Calculated properties

Ba₅Ta₄O₁₅ (space group P3̄m1, no. 164), Pb substitutional on Ta (Pb(Ta)) (3-fold site), 1/4 substitution | SOGGA | total magnetic moment per cell 1 Bohr magnetons | largest on-site spin moment 0.282 Bohr magnetons
MoReS₃Te (space group Pmn2₁, no. 31), sheet, 4-layer stack | r2SCAN+D3(BJ) (remark: doubtful) | electron work function 4.5 eV
RhAuSn2 (space group P-3m1), Fe substituting for Rh, 1 in 9 | DFT (r2SCAN) (remark: doubtful) | total magnetic moment per cell 2.435 Bohr magnetons
α-WP₂, (100) face, 11.1-Å-thick slab | r2SCAN+SOC | electron work function 4.8 eV